Calculated properties

rhombohedral ordered Mg0.5Cd0.5Te in R3m, Mg_Cd (q = 0), 28-atom cell | HSE06@PBE | theoretical largest spacing between adjacent energy levels near the Fermi level: 2.150 eV | theoretical energy gap between occupied and unoccupied states: 2.150 eV
orthorhombic BiSeBr in Pnma | PBE+D3 | theoretical largest spacing between adjacent energy levels near the Fermi level: 1.483 eV | theoretical energy gap between occupied and unoccupied states: 1.483 eV [lab value: optical gap = 1.54 eV (light polarised E perpendicular to c)]
In2Ga3AlP6 in P3m1, neutral Ga vacancy (site 2 of 3), 36-atom cell | HSE06+D4 (remark: doubtful: the moment doesn't fit the electron count, so bands are partly filled on this k-mesh) | theoretical largest spacing between adjacent energy levels near the Fermi level: 1.048 eV | theoretical energy gap between occupied and unoccupied states: 0.000 eV | net spin magnetic moment per cell: 2 μB | maximum local spin moment: 0.272 μB
alpha-quartz SiO2 in P3221, Sb substituting for Si, 1 in 9 | DFT-PBE | theoretical largest spacing between adjacent energy levels near the Fermi level: 3.466 eV | theoretical energy gap between occupied and unoccupied states: 0.614 eV [lab value: undoped SiO2 (quartz, P3121): band gap = 9.0 eV (approximate)]
cuprite Cu2O, N_O, 12.5% N | DFT-PBEsol | theoretical largest spacing between adjacent energy levels near the Fermi level: 0.441 eV | theoretical energy gap between occupied and unoccupied states: 0.000 eV [lab value: undoped Cu2O (Pn-3m): band gap = 2.1 eV (direct)]
Bi2Sb2SeTe5, V_Bi (q = 0) in a sheet, 20-atom cell | DFT (LDA) | theoretical largest spacing between adjacent energy levels near the Fermi level: 0.567 eV | theoretical energy gap between occupied and unoccupied states: 0.000 eV
galena (PbS), S_i (q = 0), 32-atom cell | DFT (r2SCAN) | theoretical largest spacing between adjacent energy levels near the Fermi level: 0.670 eV | theoretical energy gap between occupied and unoccupied states: 0.670 eV [lab value: undoped PbS (NaCl type, Fm-3m): band gap = 0.42 eV]
rhombohedral LaY2AlO6 in R3, N_O (next to 1 Al, 1 La and 2 Y), 16.7% N | revTPSS | theoretical largest spacing between adjacent energy levels near the Fermi level: 2.387 eV | theoretical energy gap between occupied and unoccupied states: 1.002 eV
cubic CsRbSnI6 in F-43m | HSEsol | theoretical largest spacing between adjacent energy levels near the Fermi level: 2.045 eV | theoretical energy gap between occupied and unoccupied states: 0.589 eV
layered alpha-LiAlO2 | HSE06@PBE | theoretical largest spacing between adjacent energy levels near the Fermi level: 8.342 eV | theoretical energy gap between occupied and unoccupied states: 8.342 eV
orthorhombic MgCd2ZnTe4 in Amm2, Bi_Te (next to 2 Cd, 1 Mg and 1 Zn), 1 in 16 | hybrid DFT (HSE06) | theoretical largest spacing between adjacent energy levels near the Fermi level: 0.805 eV | maximum local spin moment: 0.261 μB
InGaAlN3 in Imm2, neutral In vacancy, 30-atom cell | PW91 | theoretical largest spacing between adjacent energy levels near the Fermi level: 0.898 eV
monoclinic GeSiN2O in Cm, V_N (q = 0) (next to 2 Ge and 1 Si), 30-atom cell | DFT (LDA) | theoretical largest spacing between adjacent energy levels near the Fermi level: 1.297 eV | theoretical energy gap between occupied and unoccupied states: 0.143 eV
Zn2SiO4 phase II, B_Si, 1 in 4 | hybrid DFT (HSE06) | theoretical largest spacing between adjacent energy levels near the Fermi level: 3.341 eV | theoretical energy gap between occupied and unoccupied states: 0.665 eV | net spin magnetic moment per cell: 1 μB | maximum local spin moment: 0.206 μB [lab value: undoped Zn2SiO4 (willemite, R-3): band gap = 5.4 eV]
monoclinic Sc2AlN3 in P2/m, Al_Sc (q = 0) (site 2 of 3), 24-atom cell | hybrid DFT (HSE06) | theoretical largest spacing between adjacent energy levels near the Fermi level: 1.816 eV | theoretical energy gap between occupied and unoccupied states: 1.816 eV
monoclinic MgSnO2 in Pm, V_O (q = 0) (site 4 of 6), 24-atom cell | DFT (LDA) | theoretical largest spacing between adjacent energy levels near the Fermi level: 0.755 eV | theoretical energy gap between occupied and unoccupied states: 0.755 eV
rutile TiO2 in P42/mnm, N substituting for O, under -1.2% of biaxial strain in the (001) plane, 1 in 16 | hybrid DFT (HSE06) (remark: doubtful) | theoretical largest spacing between adjacent energy levels near the Fermi level: 2.103 eV [lab value: undoped TiO2 (rutile, P42/mnm): band gap = 3.1 eV]
tetragonal MgLu2S4 in I4_1/amd, Cd_Mg, 1 in 4 | DFT-PBE | theoretical largest spacing between adjacent energy levels near the Fermi level: 1.612 eV | theoretical energy gap between occupied and unoccupied states: 1.612 eV
half-Heusler ScAuSn, Sn_Sc (q = 0), 24-atom cell | DFT-PBEsol | theoretical largest spacing between adjacent energy levels near the Fermi level: 0.252 eV | theoretical energy gap between occupied and unoccupied states: 0.000 eV
orthorhombic Ta2O5 in Pmmn | hybrid DFT (HSE06) | theoretical largest spacing between adjacent energy levels near the Fermi level: 3.767 eV | theoretical energy gap between occupied and unoccupied states: 3.767 eV [lab value: Ta2O5 (phase not stated): band gap = 4.0 eV (approximate)]
beta-Si3N4 in P6_3/m | HSE06@PBE | theoretical largest spacing between adjacent energy levels near the Fermi level: 5.814 eV | theoretical energy gap between occupied and unoccupied states: 5.814 eV [lab value: Si3N4 (amorphous): band gap = 5.0 eV (approximate value)]
Ge3Si3N8 in P-6, neutral Si-on-Ge antisite, 28-atom cell | HSE06@PBE | theoretical largest spacing between adjacent energy levels near the Fermi level: 4.438 eV | theoretical energy gap between occupied and unoccupied states: 4.438 eV
orthorhombic GaAl2F9 in Cmmm, O_F (site 4 of 4), 1 in 18 | HSE06@PBE (remark: doubtful) | theoretical largest spacing between adjacent energy levels near the Fermi level: 3.673 eV
rhombohedral MgCdZn2O4 in R3m | WC | theoretical largest spacing between adjacent energy levels near the Fermi level: 0.419 eV | theoretical energy gap between occupied and unoccupied states: 0.419 eV